First-principles data

DFT-r2SCAN run on ZrIrSn [P-62c], Ga substituting for Sn, 1 in 12 finished: unit-cell parameter a = 7.336 Å, c = 7.345 Å, average distance from the impurity site to the 4 nearest atoms = 2.631 Å, relative variation of the volume per atom = -0.874 %
PET-OMAD-S (machine-learned potential) run on SrRuSi₃ [I4mm], aluminum atom occupying a silicon lattice site (4-fold site), on 1 of 27 sublattice sites finished: ΔE_sub = 0.22 eV
optB88-vdW run on Li₄SrAs₂ [R3̄m], bismuth atom occupying an arsenic lattice site, on 1 of 14 sublattice sites (remark: doubtful: it includes the strain energy of another functional's geometry) finished: ΔE_sub = 1.00 eV
GAM run on CuAgAl₂S₂Te₂ [P1] finished: ΔE_f = -0.18 eV atom⁻¹
PET-OMat-S (machine-learned potential) run on Pt3Cu2In [Cmmm] finished: G_H = 54.48 GPa, VRH Young's modulus = 148.1 GPa, Voigt-Reuss-Hill Poisson ratio ν_VRH = 0.359, polycrystalline longitudinal sound velocity = 4.040 km/s, polycrystalline transverse sound velocity = 1.896 km/s, elastic-constant Debye temperature T_D = 257.1 K
MACE-MPA-0 (machine-learned potential) run on Hf₂ZnN [R3̄m] finished: ΔE_f = -1.02 eV atom⁻¹
MACE-MPA-0 (machine-learned potential) run on YCu₆O₈Cl [Fm3̄m], neutral yttrium self-interstitial, 32-atom supercell, referenced to the pure elements finished: defect formation enthalpy ΔH_f = -5.06 eV
DFT-PBEsol run on ScZr₃O [Pm3̄m], titanium atom occupying a scandium lattice site, on 1 of 8 sublattice sites finished: ΔE_sub = 0.04 eV